| formula | case | functional | remark | result |
|---|---|---|---|---|
| orthorhombic K2Se3 (110) deposited on cubic PbSe (111) | - | r2SCAN+rVV10 | - | ideal work of separation 0.42 J/m²; closest atomic contact across the interface 3.18 Å; interface dipole (ID) -0.32 eV |
| Ni2Si/Si (110) stack, with interfacial Hf | - | r2SCAN with HSE06 band edges | this method failed its lab check | φ_Bn 0.48 eV; φ_Bp 0.64 eV |
| Al replacing Ge or Si at the interface between Ge and the Si(111) substrate | 1.95×10¹⁴ per cm² | r2SCAN | - | segregation energy from bulk Si -0.60 eV; segregation energy from bulk Ge 0.07 eV; partition energy ΔE_part (in Ge relative to in Si) -0.68 eV |
| tetragonal AlInAs2 (001) [zincblende (100)]/tetragonal CdGeAs2 (100), coincidence cell 4 | - | HSE06 | not checked against measurements | valence band lineup (film measured from the substrate) -0.26 eV; conduction band lineup (film measured from the substrate) 0.70 eV |
| cubic GaAs (110) deposited on cubic BP (110) | - | r2SCAN+rVV10 | - | ideal work of separation 1.58 J/m²; closest atomic contact across the interface 2.06 Å; interface dipole (ID) -0.95 eV |
| orthorhombic Zr2Se (100) on cubic La2Hf2O7 (110) | - | r2SCAN+rVV10 with HSE06 band edges | this method failed a lab check: a barrier's change between two metals on one substrate | φ_Bn 1.91 eV; φ_Bp 4.00 eV |
| ZrO2 with a Ta3Pt overlayer | - | r2SCAN | a learned potential made the glass; this method failed a lab check: effective work function on HfO₂ | effective workfunction Φ_eff 3.907 eV |
| ZrO2 (001) (tetragonal zirconia structure)/La (001) interface | - | r2SCAN+rVV10 | - | interfacial separation 1.80 Å |